When sigma-9 (114)[1-10] symmetric tilt grain boundary in bcc Mo containing Ru (A = 0.84 nm² per solute) is calculated with r2SCAN (remark: this method missed its lab check), the E_seg,min (from a bulk Mo substitutional site, negative if bound) is -1.17 eV.
When the reaction N(CH3)2* → CH3NCH2* + H* on Si-terminated MnP-type RhSi(011) (axes b < a < c) is calculated with RPBE//rev-vdW-DF2 (remark: not checked against measurements), the ΔE_rxn (species adsorbed separately) is 0.61 eV.
When Co at the Ru(0001)/Si-terminated 3C-SiC(111) coincidence interface (Γ = 1/0.76 atoms/nm², 4:3 interface supercell, twisted by 30°, SiC lattice strained 1.4% and 1.4%) is calculated with PBEsol (remark: the same calculation in r2SCAN missed its lab check; an idealized interface, with no sites tried inside the SiC; includes a transfer of charge that parted faces wouldn't have), the Rice-Wang ΔW_sep per solute, solute retained on the cleaved SiC surface (< 0 embrittling) is 0.31 eV.
We ran r2SCAN+rVV10 on the reaction [C6H6N]* + HfCl4 → Cl* + [C6H6N]HfCl3 at a full inhibitor layer of aniline (bound by aniline + OH* → C6H6N* + H2O; 4.5 per nm²) on amorphous Al2O3 film surface with an areal OH density of 7.2/nm² (1.11 nm² of surface per supercell) (remark: not checked against measurements; from a constrained structure, not a true saddle; one patch of a glass that a learned potential made; the constraint may raise the top; the slab has a lower form; the true top may be higher) and found that its apparent activation energy relative to the separated reactants is 1.78 eV and its activation barrier from the adsorbed state is 2.11 eV.
We ran r2SCAN + T-matrix and Boltzmann transport on Zn-site Hf (Hf_Zn) in indium gallium zinc oxide (R3m) (modeled as ordered, net charge +2 per defect, ignoring phonon scattering by free carriers, mean over all directions) (remark: this method missed its lab check on dopants that give free carriers; the defect's scattering is probably a little low; the real, disordered material conducts heat much less well) and found that its concentration of defects at which the phonon thermal conductivity at 300 K falls by 10% is 3.3e+19 cm⁻³ and its concentration of defects at which the phonon thermal conductivity at 300 K falls by 50% is 6.6e+20 cm⁻³.
When Ge-site P next to an O interstitial defect (P_Ge–O_i) in zinc-blende SiGe (ordered alloy, lowest-energy configuration for each charge state) is calculated with r2SCAN (remark: not checked against measurements), the (1−/1+) thermodynamic transition level above the valence band edge is 0.70 eV, the pressure coefficient of the (+1/-1) transition level relative to the valence band maximum is -23 meV/GPa and the pressure dependence of the (+1/-1) level depth below E_C, d(E_C − E_T)/dP is 6 meV/GPa.
We ran HSE06 on r2SCAN+rVV10 geometries on polar orthorhombic HfO2 (space group 29) with a cation-site Ce fraction of 6.25% ((001) film, -1% biaxial strain, one Hf30Ce2O64 SQS) (remark: not checked against measurements) and found that its calculated bandgap (counting any defect levels) is 4.09 eV.
When substitutional Si (Si_Al) in aluminum is calculated with RPBE (remark: the same calculation in PBEsol missed its lab check), the diagonal component of the isotropic elastic dipole tensor, P_11 = P_22 = P_33 (positive for lattice expansion) is -1.1 eV.
We ran HSE06 on r2SCAN+rVV10 geometries on a free-standing (100) slab of polar orthorhombic (Pca21) Hf0.5Zr0.5O2 with 6 cation layers (polar axis c, Hf and Zr in alternate planes, with 1 × (3 O replaced by 2 N) on each face per 26 Å² cell) (remark: not checked against measurements) and found that its surface energy per unit area (mean of both faces, relative to the crystal and free NH3 and H2O at 0 K) is 4.73 J m-2, its E_form referenced to monoclinic P21/c bulk and free molecular NH3 and H2O at 0 K is 1320.6 meV per cation, its bulk energy difference ΔE, parent phase minus monoclinic (P21/c) phase is 66.5 meV per cation, its E_sub per 2 N replacing 3 O (bare film reference, NH3 source, H2O by-product, negative if favorable) is 5.219 eV, its electron potential energy in vacuum outside the positive polar surface minus that outside the negative one is -0.27 eV and its IP − IP_bare (each from the bulk valence band edge and averaged over both faces) is 0.16 eV.
When monoclinic (P21/c) HfO2 with Ta on 12.5% of the cation sites and N on 6.25% of the anion sites (stress-free, one quasi-random Hf28Ta4O60N4 cell) is calculated with r2SCAN (remark: not checked against measurements), the mean optical dielectric constant is 4.89.
We ran DD-PBE0 on a self-trapped hole center in the peroxide configuration (q = +2) in amorphous In-Ga-Zn oxide (4:1:1 cation ratio) (average over VBM sites, E_F at the CBM, referenced to the pristine film) (remark: a learned potential made the glass; not checked against measurements, and a related check on crystals missed) and found that its E_form, charge state +2 is 3.16 eV.
We ran ωB97M-V/C-PCM//B3LYP-D4 on aqueous-phase scission of the silicon–oxygen bond in SiF3-OSiH3 (a molecular model for SiO2) by the F⁻ ion (associative pathway, 3 additional explicit waters, etchant concentration 1 mol/L) (remark: this method missed its lab check; rough, as its top isn't a saddle) and found that its activation free energy at 25 °C (largest rise from the reactants or any earlier minimum) is 43.2 kJ mol⁻¹ and its log10 of the Eyring rate constant per bond (s⁻¹) at 25 °C and 1 M etchant is 5.2.
When an O atom (bonded to 1 Ga and 2 Zn; 2.89 Å from the defect) at interstitial H (charge -1; as H on metal; nearest metals Ga at 1.6 Å, Zn at 2.4 Å, Ga at 3.0 Å, Ga at 3.2 Å and Zn at 3.3 Å) in amorphous Ga-Zn oxide (Ga:Zn = 1:1) is calculated with HSE06 on r2SCAN geometries (remark: such values missed their lab check; a learned potential made the glass; usually not the lowest form at this charge), the ¹⁷O quadrupole coupling constant (C_Q) is 2.55 MHz.
When HfN (Fm-3m) is calculated with r2SCAN, the average Bader atomic charge, Hf is 1.97 e and the average Bader atomic charge, N is -1.97 e.
We ran B2GP-PLYP-D3(BJ)//ωB97X-D3(BJ) on gaseous LaCl2(OiPr) (name: dichloro(isopropoxo)lanthanum) (remark: not checked against measurements) and found that its ionisation energy (vertical) is 10.07 eV, its IP_ad is 9.19 eV, its EA_v is 0.95 eV, its electron affinity E(optimized neutral) − E(optimized anion) is 1.03 eV and its first VDE of the corresponding monoanion is 1.16 eV.
When gaseous SnF3(OH) is calculated with PBE0-D3(BJ), the molecular dipole moment is 2.29 D, the E_HOMO is -10.49 eV, the calculated H-L gap is 7.41 eV, the vibrational zero-point energy is 50.1 kJ mol⁻¹, the S°(298 K) is 359 J/(mol K) and the ω of the strongest IR band (harmonic) is 670 cm⁻¹.
When near-surface N out-diffusion in W(110) (5.3 N/nm² adlayer (3 per cell), initial state: weakest-bound atom at its most stable site up to 2.15 Å deep, final state: at its most stable surface site, others adsorbed throughout) is calculated with r2SCAN+rVV10 + harmonic transition-state theory on rescaled rev-vdW-DF2 geometries and vibrations (remark: not checked against measurements), the decadic logarithm of the 200 °C rate coefficient in s⁻¹ is 3.0, the decadic logarithm of the 300 °C rate coefficient in s⁻¹ is 4.7 and the decadic logarithm of the 400 °C rate coefficient in s⁻¹ is 5.9.
We ran ωB97M-V/SMD//B3LYP-D4 with no outer waters on aqueous [Pd(OH)2(H2O)2] (square planar, singlet) and found that its Wiberg bond order of the Pd–hydroxide bond is 0.51 and its Wiberg bond order between Pd and coordinated water is 0.22.
We ran r2SCAN+rVV10//rev-vdW-DF2 on the TiSi2(131) surface step HCN(ad) → CH(ad) + N(ad) (Strukturbericht C54, Si/Ti-terminated, cell edges a < b < c) (remark: not checked against measurements; the surface itself rearranges) and found that its ΔE_rxn (species adsorbed separately) is -1.36 eV.
We ran r2SCAN+rVV10 on MoO2Cl2 adsorbed on a full inhibitor layer of 1-hexyne (bound by BuCCH → C6H9* + ½ H2; 5.6 per nm²) on pristine TiN(100) (1.78 nm² of surface per supercell) and found that its nearest-neighbor distance from the molecule's Mo to inhibitor H is 3.17 angstrom, its precursor Mo height above the top non-hydrogen atom of the undisturbed layer is 2.2 angstrom and its Q_Bader(adsorbate) is -0.27 e.
When the reaction PH2(tBu) → C4H10P* + H* (by P-H scission, with the H going to the surface's N or O, opening one of the surface's Si-N bonds; PH2(tBu) = (tert-butyl)phosphine) on amorphous Si2N2O functionalized with NH2 at 1.7/nm², OH at 3.4/nm² and NH at 3.4/nm² (1.18 nm² of surface per supercell) is calculated with rev-vdW-DF2//r2SCAN+rVV10 (remark: r2SCAN+rVV10 missed its lab check on barriers; its edge-sharing tetrahedra may be unusually reactive; one patch of a glass that a learned potential made; the slab has a lower form), the activation barrier from the adsorbed state is 1.85 eV and the apparent activation energy relative to the separated reactants is 1.37 eV.
When the gas-phase reaction Sc(nPr)Cl2 → ScCl2 + nPr is calculated with CCSD(T)//PBE0-D3(BJ) (remark: not checked against measurements), the BDE at 298 K is 300.0 kJ mol⁻¹.
We ran PBEsol on C on O's site in a stack of amorphous HfO2 between W(110) electrodes with 6.2 more O per nm² (1.0 angstrom from the electrode's outer atomic plane at interface no. 1, bonding partners 1 Hf and 2 W, 8.8×10¹³ per square centimetre) (remark: one site in one model) and found that its electrons donated by the defect to the electrode (Bader) is -0.40 and its atoms-in-molecules (AIM) net charge on the carbon atom is -1.50 e.
We ran HSE06+D3(BJ)//r2SCAN+rVV10 on Ir2 adsorbed on the α-cristobalite SiO2(101) surface with 4.9 Si-H groups per nm² (most stable structure found, including reactions with the surface) (remark: the same calculation in r2SCAN+rVV10 missed its lab check; may include a change of the surface itself; it reacts with the surface, and a lower structure may well be missing) and found that its energy released per atom when isolated adatoms aggregate into the cluster (positive if exothermic) is 1.05 eV.
We ran HSE06 on As-site Se (Se_As) in gallium arsenide (in the q = +1 charge state) and found that its shortest Se–Ga distance around Se (×4) is 2.56 angstrom and its force constant k of the Se–Ga stretch (4 nearest Ga atoms) is 2.8 eV/Å².
We ran HSE06 on wurtzite Al0.67Sc0.33N with Be on 8.33% of the cation sites and O on 8.33% of the anion sites (stress-free, one quasi-random Al28Sc16Be4N44O4 cell, single domain) (remark: not checked against measurements; functionals disagree widely) and found that its piezoelectric stress constant e33 is 2.51 C m⁻².
When the breaking of the silicon-silicon bond in Si(OH)3-SiH3 (a molecular model of silicon) by HF under aqueous conditions (no further explicit waters, etchant at 1 mol/L, direct path with no adduct) is calculated with DLPNO-CCSD(T)/CBS//B3LYP-D4 plus ωB97M-V/SMD solvation (remark: this method missed its lab check; the change with temperature is unreliable), the log10 of the Eyring rate constant per bond (s⁻¹) at 80 °C and 1 M etchant is -14.3.
We ran r2SCAN+rVV10 on Mg and Hf co-doped wurtzite AlN (25% and 25% of cation sites, respectively) (zero stress, one Al24Mg12Hf12N48 special quasirandom structure (SQS)) and found that its crystal density is 5.454 g/cm³, its effective polar phonon wavenumber perpendicular to c is 586 cm⁻¹ and its ω_eff,∥ of the polar phonons (∥ c) is 435 cm⁻¹.
We ran HSE06 on Si-site C next to an O interstitial defect (C_Si–O_i) in beta-silicon nitride (charge -1, spin 1/2, about C1 symmetry, nucleus: N with 2 Si at 1.71 Å, with the most spin) (remark: this charge is never the stable one) and found that its principal component of A(¹⁴N) with the smallest absolute value is -11.8 MHz, its ¹⁴N HFC principal value A_ii (second largest in magnitude) is -12.4 MHz, its largest-magnitude principal value of the ¹⁴N hyperfine tensor is 99.5 MHz and its core contribution to A_iso(¹⁴N) is -36.6 MHz.
When randomly distributed Al vacancies in copper dialuminide (I4/mcm) (mean over directions with stationary atoms, defect-to-lattice-site ratio 2.9:100, or 4% of the aluminum positions) is calculated with LDA + Kubo-Greenwood on PBEsol geometries (remark: not checked against measurements), the residual electrical resistivity is 12.6 uOhm cm and the concentration-normalised residual resistivity of the defects is 4.4 μΩ cm per % of sites.
We ran binary-encounter-Bethe (BEB) theory on Hartree-Fock orbitals with an ωB97M-V threshold on gaseous RuMeF2 (name: difluoro(methyl)ruthenium) (remark: not checked against measurements; Hartree-Fock's electronic state may differ from DFT's) and found that its total electron ionization cross section at 10 eV is 0.00542 Å², its total electron ionization cross section at 12 eV is 0.104 Å², its total electron ionization cross section at 15 eV is 0.446 Å², its total electron ionization cross section at 20 eV is 1.96 Å², its total electron ionization cross section at 30 eV is 4.82 Å² and its total electron ionization cross section at 50 eV is 7.60 Å².
When CH3I adsorbed on Rh(111) is calculated with detailed balance with unit sticking on optB88-vdW//rev-vdW-DF2 (remark: the same calculation in rev-vdW-DF2 missed its lab check on binding energies), the log10(k_d/s⁻¹) for desorption at 200 °C is 3.3, the log10(k_d/s⁻¹) for desorption at 300 °C is 5.3 and the log10(k_d/s⁻¹) for desorption at 400 °C is 6.6.